Formula & Symmetry & Case & Theory & Density of states within about 0.2 eV of the Fermi level [states/eV per atom] \\
\hline
orthorhombic TiMo₂NbSi₄ & #25 & - & r²SCAN & 0.476 \\
HfTiN & Cmmm & +3% biaxial strain in the (001) plane & LAK & 0.425 \\